Relaxed structures from a DFT study of Hf on Si's site at the I3 (T2) stacking fault on (0001) in Si (P63/mmc)

They can include metastable forms, forms that only their symmetry keeps from distorting, and reference structures, such as a clean host or a free molecule. Many lattices were held, and may come from another functional. Learned potentials proposed many of the starting structures, and made any amorphous part.

A periodic cell with the fault and a point defect at one site (1 Hf and 239 Si atoms), relaxed in r2SCAN:
240
Lattice="11.487 -6.632 0 0 13.264 0 0 0 31.6319" pbc="T T T"
Si 9.57 -3.317 0.017
Si 3.827 -0.001 0.02
Si 7.657 -0.002 0.014
Si 11.484 -0.001 0.017
Si 1.913 3.315 0.02
Si 5.741 3.315 0.02
Si 9.572 3.315 0.017
Si 3.827 6.632 0.014
Si 7.657 6.631 0.017
Si 11.484 6.63 0.014
Si 1.913 9.946 0.017
Si 5.742 9.945 0.017
Si 9.568 -3.317 2.384
Si 3.826 -0.003 2.387
Si 7.659 -0.004 2.379
Si 11.482 0 2.384
Si 1.911 3.314 2.387
Si 5.741 3.314 2.387
Si 9.572 3.315 2.384
Si 3.826 6.634 2.379
Si 7.657 6.631 2.384
Si 11.481 6.628 2.379
Si 1.912 9.943 2.384
Si 5.741 9.943 2.384
Si 11.48 -4.426 3.175
Si 5.746 -1.109 3.175
Si 9.57 -1.107 3.185
Si 3.826 2.209 3.186
Si 7.66 2.206 3.175
Si 11.485 2.209 3.184
Si 1.912 5.53 3.175
Si 5.741 5.53 3.175
Si 9.57 5.524 3.186
Si 3.827 8.841 3.185
Si 7.656 8.841 3.184
Si 1.907 12.154 3.175
Si 11.473 -4.427 5.54
Si 5.749 -1.116 5.54
Si 7.666 2.205 5.54
Si 1.909 5.535 5.54
Si 5.744 5.536 5.54
Si 1.903 12.148 5.54
Si 9.568 -1.107 5.555
Si 3.826 2.208 5.555
Si 11.484 2.208 5.553
Si 9.572 5.525 5.555
Si 3.826 8.838 5.555
Si 7.655 8.84 5.553
Si 3.826 -0.024 6.317
Si 1.892 3.324 6.317
Si 5.759 3.324 6.317
Si 9.566 -3.317 6.353
Si 7.652 -0.001 6.353
Si 11.481 -0.001 6.353
Si 9.572 3.315 6.353
Si 3.826 6.627 6.353
Si 7.657 6.631 6.353
Si 1.911 9.942 6.353
Si 5.741 9.943 6.353
Si -0.001 13.263 6.353
Si 9.567 -3.319 8.723
Si 3.826 -0.038 8.677
Si 7.655 -0.003 8.725
Si 11.482 -0.001 8.722
Si 1.881 3.331 8.677
Si 5.771 3.331 8.677
Si 9.572 3.314 8.722
Si 3.826 6.63 8.726
Si 7.656 6.631 8.722
Si 11.484 6.629 8.726
Si 1.91 9.943 8.723
Si 5.741 9.943 8.722
Si 3.826 2.208 9.314
Si 11.482 -4.421 9.521
Si 5.74 -1.112 9.521
Si 9.57 -1.108 9.524
Si 7.657 2.211 9.521
Si 11.484 2.208 9.526
Si 1.908 5.525 9.521
Si 5.744 5.524 9.521
Si 9.569 5.524 9.525
Si 3.826 8.84 9.525
Si 7.655 8.84 9.526
Si 1.913 12.153 9.521
Si 11.438 -4.425 11.894
Si 5.766 -1.149 11.894
Si 9.57 -1.107 11.897
Hf 3.825 2.21 11.88
Si 7.703 2.207 11.894
Si 11.485 2.208 11.896
Si 9.57 5.524 11.897
Si 1.889 5.566 11.894
Si 5.764 5.565 11.894
Si 3.827 8.839 11.897
Si 7.656 8.84 11.896
Si 1.889 12.117 11.894
Si 9.543 -3.313 12.696
Si 7.658 -0.004 12.696
Si 11.466 0.02 12.696
Si 9.598 3.319 12.696
Si 3.827 6.631 12.696
Si 11.483 6.628 12.696
Si 7.674 6.65 12.696
Si 1.904 9.92 12.696
Si 5.751 9.918 12.696
Si 3.828 -0.208 12.781
Si 1.733 3.418 12.782
Si 5.919 3.416 12.782
Si 7.661 -0.004 15.049
Si 3.828 6.635 15.049
Si 11.483 6.628 15.049
Si 9.571 -3.317 15.051
Si 3.829 -0.034 15.103
Si 11.485 -0.002 15.051
Si 1.886 3.331 15.104
Si 5.771 3.331 15.104
Si 9.572 3.316 15.051
Si 7.659 6.63 15.051
Si 1.915 9.945 15.051
Si 5.742 9.945 15.051
Si 9.571 -5.527 15.846
Si 7.656 -2.215 15.846
Si 1.909 1.1 15.847
Si 5.749 1.1 15.848
Si 9.573 1.106 15.846
Si 3.829 4.426 15.848
Si 1.911 7.736 15.846
Si 5.745 7.736 15.846
Si 0 11.05 15.846
Si 11.465 -2.2 15.886
Si 7.679 4.432 15.886
Si 3.828 11.027 15.886
Si 9.574 -5.525 18.219
Si 7.656 -2.212 18.22
Si 11.474 -2.204 18.247
Si 1.913 1.103 18.219
Si 5.746 1.103 18.22
Si 9.572 1.107 18.219
Si 3.829 4.423 18.22
Si 7.672 4.429 18.247
Si 1.913 7.734 18.22
Si 5.745 7.734 18.22
Si 3.829 11.037 18.247
Si 0.003 11.052 18.219
Si 9.565 -3.318 19.023
Si 0 -0.001 19.014
Si 3.83 -0.004 19.012
Si 7.659 -0.001 19.014
Si 11.485 0.007 19.023
Si 1.912 3.317 19.012
Si 5.747 3.317 19.012
Si 9.582 3.314 19.023
Si 3.83 6.632 19.014
Si 7.661 6.639 19.023
Si 1.91 9.941 19.023
Si 5.75 9.941 19.023
Si 5.747 -3.319 21.37
Si 9.569 -3.318 21.37
Si 0 -0.001 21.363
Si 3.829 0 21.362
Si 7.659 -0.001 21.364
Si 1.915 3.315 21.362
Si 5.743 3.315 21.362
Si 9.577 3.314 21.37
Si 0 6.636 21.37
Si 3.829 6.632 21.364
Si 7.659 6.636 21.37
Si 1.911 9.945 21.37
Si 7.659 -4.422 22.169
Si 1.915 -1.105 22.155
Si 5.744 -1.105 22.156
Si 9.573 -1.105 22.158
Si 0.001 2.21 22.156
Si 3.83 2.21 22.156
Si 7.658 2.21 22.156
Si 1.915 5.526 22.156
Si 5.744 5.526 22.156
Si 9.573 5.526 22.158
Si 0.001 8.842 22.169
Si 3.83 8.842 22.158
Si 7.658 -4.421 24.533
Si 1.915 -1.105 24.524
Si 5.744 -1.105 24.524
Si 9.572 -1.105 24.526
Si 0.001 2.21 24.524
Si 3.829 2.211 24.524
Si 7.658 2.211 24.525
Si 1.915 5.526 24.525
Si 5.744 5.526 24.525
Si 9.573 5.527 24.526
Si 0 8.843 24.533
Si 3.829 8.842 24.526
Si 5.743 -3.315 25.324
Si 9.574 -3.316 25.323
Si 0.001 0 25.322
Si 3.829 0 25.322
Si 7.658 0 25.322
Si 1.915 3.316 25.322
Si 5.743 3.316 25.322
Si 9.571 3.316 25.324
Si 0 6.63 25.324
Si 3.829 6.631 25.322
Si 7.658 6.631 25.324
Si 1.915 9.949 25.323
Si 5.742 -3.316 27.689
Si 9.573 -3.317 27.689
Si 0 0 27.689
Si 3.828 0 27.688
Si 7.657 0 27.689
Si 1.914 3.315 27.688
Si 5.743 3.315 27.688
Si 9.571 3.315 27.689
Si 0 6.631 27.689
Si 3.828 6.631 27.689
Si 7.657 6.631 27.689
Si 1.914 9.948 27.689
Si 7.657 -4.422 28.485
Si 1.914 -1.105 28.486
Si 5.742 -1.105 28.486
Si 9.572 -1.106 28.485
Si 0 2.211 28.486
Si 3.829 2.21 28.486
Si 7.657 2.21 28.486
Si 1.914 5.526 28.486
Si 5.743 5.526 28.486
Si 9.572 5.526 28.485
Si -0.001 8.842 28.485
Si 3.828 8.842 28.484
Si 11.485 -4.422 30.853
Si 5.741 -1.107 30.853
Si 9.571 -1.107 30.85
Si 3.827 2.209 30.854
Si 7.656 2.21 30.853
Si 11.485 2.21 30.851
Si 1.912 5.525 30.853
Si 5.742 5.525 30.853
Si 9.57 5.525 30.85
Si 3.827 8.842 30.85
Si 7.656 8.841 30.851
Si 1.913 12.157 30.853

A periodic cell with the fault and a point defect at one site (1 Hf and 239 Si atoms), relaxed in r2SCAN:
240
Lattice="11.487 -6.632 0 0 13.264 0 0 0 31.6319" pbc="T T T"
Si 5.748 -3.319 0.033
Si 9.567 -3.318 0.033
Si 7.669 -0.006 0.034
Si 9.578 3.315 0.033
Si -0.001 6.638 0.033
Si 3.829 6.645 0.034
Si 7.659 6.638 0.033
Si 11.477 6.627 0.034
Si 1.91 9.945 0.033
Si 3.829 -0.077 0.096
Si 1.848 3.355 0.095
Si 5.811 3.355 0.094
Hf 3.831 2.213 2.155
Si 9.524 -3.305 2.397
Si 7.666 -0.005 2.396
Si 11.453 0.039 2.397
Si 9.622 3.326 2.397
Si 3.828 6.642 2.396
Si 11.478 6.627 2.396
Si 7.692 6.669 2.397
Si 1.9 9.901 2.397
Si 5.76 9.9 2.397
Si 3.829 -0.301 2.453
Si 1.653 3.468 2.452
Si 6.008 3.469 2.451
Si 7.659 -4.421 3.212
Si 11.381 -4.445 3.226
Si 5.817 -1.186 3.226
Si 9.576 -1.107 3.205
Si 7.765 2.187 3.226
Si 9.569 5.524 3.205
Si 1.881 5.632 3.226
Si 5.777 5.632 3.227
Si 0.001 8.843 3.212
Si 3.829 8.847 3.205
Si 1.841 12.079 3.226
Si 3.829 2.211 5.144
Si 7.658 -4.422 5.577
Si 1.922 -1.107 5.582
Si 5.735 -1.107 5.582
Si 9.571 -1.105 5.573
Si 0.002 2.218 5.582
Si 7.655 2.218 5.582
Si 1.909 5.521 5.582
Si 5.749 5.521 5.582
Si 9.573 5.527 5.573
Si 0 8.843 5.577
Si 3.829 8.842 5.573
Si 3.829 0.095 6.265
Si 1.997 3.268 6.264
Si 5.661 3.268 6.264
Si 9.573 -3.314 6.374
Si 0 0 6.363
Si 7.657 0 6.363
Si 11.485 -0.002 6.374
Si 9.572 3.318 6.374
Si 3.829 6.631 6.363
Si 7.66 6.63 6.374
Si 1.916 9.947 6.374
Si 5.741 9.947 6.374
Si 5.742 -3.316 8.738
Si 9.573 -3.316 8.738
Si 3.829 0.022 8.659
Si 7.659 -0.002 8.73
Si 1.934 3.304 8.658
Si 5.723 3.304 8.658
Si 9.571 3.316 8.738
Si 0 6.63 8.738
Si 3.829 6.633 8.73
Si 7.658 6.63 8.738
Si 11.485 6.631 8.73
Si 1.915 9.948 8.738
Si 7.658 -4.422 9.534
Si 1.929 -1.094 9.505
Si 5.729 -1.094 9.505
Si 9.572 -1.105 9.533
Si 0.018 2.217 9.504
Si 3.829 2.21 9.509
Si 7.64 2.217 9.504
Si 1.918 5.507 9.504
Si 5.74 5.507 9.504
Si 9.573 5.527 9.533
Si 0 8.842 9.534
Si 3.829 8.841 9.533
Si 7.658 -4.422 11.902
Si 1.921 -1.102 11.881
Si 5.737 -1.102 11.881
Si 9.57 -1.105 11.901
Si 0.007 2.213 11.881
Si 3.829 2.21 11.882
Si 7.651 2.213 11.881
Si 1.915 5.518 11.881
Si 5.743 5.518 11.881
Si 9.575 5.527 11.901
Si 0 8.842 11.902
Si 3.829 8.839 11.901
Si 5.742 -3.312 12.688
Si 9.577 -3.318 12.688
Si 0.006 0.003 12.682
Si 3.829 0.003 12.687
Si 7.652 0.003 12.682
Si 1.918 3.313 12.687
Si 5.74 3.313 12.687
Si 9.567 3.314 12.688
Si 0.004 6.628 12.688
Si 3.829 6.624 12.682
Si 7.654 6.628 12.688
Si 1.915 9.952 12.688
Si 5.744 -3.314 15.04
Si 9.576 -3.318 15.041
Si 0.002 0.001 15.037
Si 3.829 0.001 15.039
Si 7.656 0.001 15.037
Si 1.916 3.315 15.04
Si 5.743 3.315 15.04
Si 9.57 3.314 15.041
Si 0.003 6.63 15.041
Si 3.829 6.629 15.037
Si 7.656 6.63 15.041
Si 1.915 9.95 15.04
Si 3.829 -2.209 15.837
Si 7.66 -2.21 15.834
Si 1.915 1.105 15.836
Si 5.743 1.105 15.836
Si 9.573 1.103 15.834
Si 0.002 4.42 15.837
Si 3.829 4.42 15.837
Si 7.656 4.42 15.837
Si 11.486 4.422 15.834
Si 1.916 7.738 15.834
Si 5.742 7.738 15.834
Si 9.573 7.735 15.834
Si 3.829 -2.21 18.21
Si 7.659 -2.21 18.209
Si 1.915 1.105 18.21
Si 5.744 1.105 18.21
Si 9.573 1.104 18.209
Si 0.001 4.42 18.211
Si 3.829 4.421 18.21
Si 7.657 4.42 18.211
Si 1.916 7.738 18.209
Si 5.743 7.738 18.209
Si 9.573 7.736 18.209
Si -0.001 11.054 18.209
Si 5.745 -3.315 19.005
Si 9.574 -3.317 19.005
Si 0.001 0 19.007
Si 3.83 0.001 19.006
Si 7.658 0 19.007
Si 1.916 3.315 19.006
Si 5.743 3.315 19.006
Si 9.572 3.315 19.005
Si 0.002 6.632 19.005
Si 3.83 6.631 19.007
Si 7.657 6.632 19.005
Si 1.915 9.949 19.005
Si 5.744 -3.315 21.358
Si 9.574 -3.317 21.358
Si 0.002 0.001 21.36
Si 3.829 0.001 21.359
Si 7.657 0.001 21.36
Si 1.916 3.315 21.359
Si 5.743 3.315 21.359
Si 9.571 3.315 21.358
Si 0.001 6.631 21.358
Si 3.829 6.63 21.36
Si 7.657 6.631 21.358
Si 1.915 9.949 21.358
Si 7.658 -4.421 22.152
Si 1.917 -1.104 22.157
Si 5.742 -1.104 22.157
Si 9.573 -1.105 22.152
Si 0.003 2.212 22.157
Si 3.829 2.211 22.158
Si 7.656 2.212 22.157
Si 1.915 5.524 22.157
Si 5.744 5.524 22.157
Si 9.573 5.527 22.152
Si 0 8.843 22.152
Si 3.829 8.843 22.152
Si 7.659 -4.421 24.523
Si 1.918 -1.101 24.531
Si 5.741 -1.101 24.531
Si 9.575 -1.106 24.523
Si 0.005 2.212 24.531
Si 3.83 2.211 24.531
Si 7.654 2.212 24.531
Si 1.917 5.523 24.531
Si 5.742 5.523 24.531
Si 9.572 5.526 24.523
Si 0.001 8.843 24.523
Si 3.83 8.845 24.523
Si 5.744 -3.314 25.323
Si 9.574 -3.316 25.323
Si 3.829 0.007 25.343
Si 7.66 -0.001 25.324
Si 1.921 3.313 25.343
Si 5.738 3.313 25.343
Si 9.572 3.316 25.323
Si 0.002 6.632 25.323
Si 3.829 6.635 25.324
Si 7.657 6.632 25.323
Si 11.485 6.631 25.324
Si 1.915 9.95 25.323
Si 5.743 -3.316 27.691
Si 9.573 -3.315 27.691
Si -0.001 0 27.693
Si 3.829 0.001 27.723
Si 7.659 0 27.692
Si 1.916 3.316 27.722
Si 5.743 3.316 27.722
Si 9.573 3.317 27.691
Si 0 6.632 27.691
Si 3.829 6.633 27.693
Si 7.659 6.632 27.691
Si 1.915 9.948 27.691
Si 7.659 -4.421 28.487
Si 11.483 -4.424 28.499
Si 5.749 -1.108 28.499
Si 9.574 -1.105 28.492
Si 7.663 2.208 28.499
Si 1.915 5.533 28.499
Si 5.744 5.533 28.499
Si 9.572 5.527 28.492
Si 0 8.843 28.487
Si 3.829 8.844 28.492
Si 1.909 12.156 28.499
Si 3.83 2.211 28.553
Si 7.658 -4.421 30.853
Si 11.48 -4.432 30.866
Si 5.757 -1.105 30.867
Si 9.58 -1.109 30.86
Si 7.666 2.2 30.866
Si 1.921 5.539 30.866
Si 5.738 5.539 30.866
Si 9.566 5.523 30.86
Si 0 8.843 30.853
Si 3.829 8.852 30.86
Si 1.902 12.159 30.867
Si 3.829 2.211 30.967

A periodic cell with the fault and a point defect at one site (1 Hf and 239 Si atoms), relaxed in r2SCAN:
240
Lattice="11.487 -6.632 0 0 13.264 0 0 0 31.6319" pbc="T T T"
Si 9.566 -3.316 0.021
Si 0 0 0.013
Si 7.655 0 0.013
Si 11.483 0.003 0.021
Si 9.576 3.315 0.021
Si 3.827 6.629 0.013
Si 7.659 6.635 0.021
Si 1.911 9.942 0.021
Si 5.744 9.943 0.02
Si 3.827 -0.229 2.299
Si 1.716 3.428 2.299
Si 5.94 3.429 2.299
Si 9.54 -3.313 2.391
Si 7.658 -0.003 2.385
Si 11.466 0.026 2.391
Si 9.603 3.318 2.391
Si 3.827 6.633 2.385
Si 11.483 6.63 2.385
Si 7.676 6.657 2.391
Si 1.901 9.918 2.391
Si 5.755 9.917 2.391
Hf 3.828 2.21 3.149
Si 11.434 -4.426 3.195
Si 5.77 -1.151 3.195
Si 9.571 -1.106 3.19
Si 7.708 2.207 3.195
Si 9.571 5.525 3.19
Si 1.889 5.572 3.194
Si 5.765 5.572 3.195
Si -0.001 8.842 3.201
Si 3.828 8.841 3.19
Si 7.657 8.842 3.201
Si 1.885 12.114 3.195
Si 11.483 -4.419 5.566
Si 5.741 -1.11 5.566
Si 9.571 -1.106 5.561
Si 7.659 2.213 5.566
Si 11.486 2.209 5.566
Si 1.909 5.526 5.566
Si 5.746 5.526 5.566
Si 9.572 5.526 5.561
Si 3.828 8.841 5.561
Si 7.656 8.842 5.566
Si 1.915 12.153 5.566
Si 3.828 2.209 5.73
Si 9.569 -3.316 6.366
Si 3.827 -0.029 6.401
Si 7.657 -0.002 6.361
Si 11.484 0 6.366
Si 1.889 3.328 6.401
Si 5.766 3.329 6.402
Si 9.573 3.316 6.366
Si 3.827 6.631 6.361
Si 7.659 6.632 6.366
Si 11.486 6.631 6.362
Si 1.913 9.944 6.366
Si 5.742 9.945 6.366
Si 9.569 -3.315 8.736
Si 0.001 0 8.734
Si 7.655 0 8.734
Si 11.483 0 8.735
Si 9.573 3.316 8.735
Si 3.828 6.629 8.734
Si 7.659 6.632 8.735
Si 1.914 9.944 8.736
Si 5.742 9.944 8.735
Si 3.828 -0.02 8.763
Si 1.897 3.324 8.763
Si 5.758 3.324 8.763
Si 11.477 -4.425 9.545
Si 5.749 -1.113 9.545
Si 9.569 -1.105 9.533
Si 3.828 2.21 9.53
Si 7.666 2.207 9.545
Si 1.911 5.535 9.545
Si 5.745 5.535 9.545
Si 9.573 5.527 9.533
Si -0.001 8.842 9.533
Si 3.828 8.84 9.533
Si 7.657 8.842 9.533
Si 1.907 12.151 9.545
Si 11.482 -4.425 11.911
Si 5.746 -1.108 11.911
Si 9.571 -1.106 11.904
Si 3.828 2.21 11.9
Si 7.66 2.207 11.912
Si 11.486 2.21 11.904
Si 1.914 5.53 11.911
Si 5.742 5.53 11.912
Si 9.571 5.526 11.904
Si 3.828 8.842 11.904
Si 7.657 8.842 11.904
Si 1.909 12.156 11.912
Si 9.569 -3.316 12.699
Si 3.827 -0.001 12.696
Si 7.659 -0.003 12.704
Si 11.484 0 12.699
Si 1.913 3.315 12.696
Si 5.742 3.315 12.696
Si 9.573 3.316 12.7
Si 3.827 6.634 12.704
Si 7.658 6.632 12.7
Si 11.483 6.629 12.704
Si 1.913 9.945 12.7
Si 5.742 9.945 12.7
Si 9.57 -3.316 15.049
Si 3.828 -0.001 15.046
Si 11.485 0 15.049
Si 1.914 3.315 15.046
Si 5.742 3.315 15.046
Si 9.572 3.316 15.049
Si 7.658 6.632 15.049
Si 1.913 9.946 15.049
Si 5.742 9.946 15.049
Si 7.658 -0.001 15.051
Si 3.828 6.633 15.051
Si 11.485 6.631 15.051
Si 9.571 -5.527 15.842
Si 7.656 -2.212 15.842
Si 1.913 1.105 15.839
Si 5.742 1.105 15.839
Si 9.571 1.105 15.842
Si -0.001 4.42 15.839
Si 3.828 4.42 15.839
Si 7.657 4.42 15.839
Si 1.913 7.736 15.842
Si 5.743 7.736 15.842
Si -0.001 11.052 15.842
Si 3.828 11.053 15.839
Si 3.828 -2.211 18.209
Si 7.657 -2.212 18.212
Si 1.914 1.105 18.209
Si 5.742 1.105 18.21
Si 9.571 1.104 18.212
Si -0.001 4.42 18.209
Si 3.828 4.42 18.21
Si 7.656 4.42 18.21
Si 11.486 4.42 18.212
Si 1.913 7.736 18.212
Si 5.742 7.737 18.212
Si 9.571 7.736 18.212
Si 5.742 -3.316 19.003
Si 9.572 -3.317 19.002
Si 0 0 19.003
Si 3.828 0 19.003
Si 7.656 0 19.003
Si 1.914 3.315 19.002
Si 5.742 3.315 19.003
Si 9.571 3.315 19.002
Si -0.001 6.631 19.002
Si 3.828 6.63 19.003
Si 7.657 6.631 19.003
Si 1.914 9.948 19.002
Si 9.572 -3.317 21.351
Si -0.001 0 21.352
Si 3.827 0 21.352
Si 7.655 0 21.352
Si 1.913 3.315 21.352
Si 5.742 3.315 21.352
Si 9.57 3.315 21.351
Si -0.001 6.63 21.351
Si 3.827 6.63 21.352
Si 7.656 6.63 21.351
Si 1.913 9.948 21.351
Si 5.742 9.948 21.351
Si 1.914 -1.106 22.145
Si 5.741 -1.106 22.145
Si 9.571 -1.106 22.141
Si -0.001 2.21 22.145
Si 3.828 2.21 22.146
Si 7.656 2.21 22.145
Si 11.486 2.21 22.142
Si 1.913 5.525 22.145
Si 5.742 5.525 22.145
Si 9.571 5.526 22.141
Si 3.827 8.842 22.141
Si 7.656 8.842 22.142
Si 1.914 -1.106 24.514
Si 5.741 -1.106 24.514
Si 9.572 -1.106 24.509
Si -0.001 2.211 24.514
Si 3.828 2.21 24.515
Si 7.656 2.211 24.514
Si 11.486 2.21 24.509
Si 1.912 5.525 24.514
Si 5.743 5.525 24.514
Si 9.571 5.526 24.509
Si 3.828 8.842 24.509
Si 7.657 8.842 24.509
Si 9.569 -3.316 25.308
Si 3.827 0 25.315
Si 7.658 -0.002 25.305
Si 11.484 0 25.307
Si 1.914 3.314 25.316
Si 5.741 3.314 25.315
Si 9.573 3.316 25.307
Si 3.827 6.633 25.305
Si 7.658 6.632 25.308
Si 11.484 6.63 25.305
Si 1.913 9.945 25.308
Si 5.742 9.945 25.308
Si 9.567 -3.315 27.674
Si 3.827 -0.001 27.685
Si 7.662 -0.004 27.67
Si 11.482 0.002 27.674
Si 1.913 3.315 27.685
Si 5.741 3.315 27.685
Si 9.575 3.317 27.674
Si 3.827 6.638 27.67
Si 7.66 6.634 27.674
Si 11.48 6.628 27.67
Si 1.913 9.943 27.674
Si 5.743 9.943 27.674
Si 11.478 -4.427 28.464
Si 5.75 -1.111 28.464
Si 9.573 -1.107 28.479
Si 3.827 2.21 28.495
Si 7.664 2.206 28.464
Si 1.913 5.535 28.464
Si 5.742 5.535 28.464
Si 9.569 5.525 28.479
Si -0.001 8.842 28.478
Si 3.828 8.844 28.479
Si 7.657 8.842 28.478
Si 1.906 12.153 28.464
Si 11.468 -4.428 30.827
Si 5.756 -1.119 30.827
Si 9.572 -1.106 30.85
Si 7.674 2.204 30.827
Si 11.486 2.21 30.848
Si 1.909 5.544 30.827
Si 5.746 5.544 30.827
Si 9.571 5.526 30.85
Si 3.828 8.842 30.85
Si 7.657 8.842 30.848
Si 1.9 12.145 30.827
Si 3.828 2.21 30.874
Si 3.827 -0.04 31.601
Si 1.879 3.334 31.601
Si 5.775 3.334 31.601
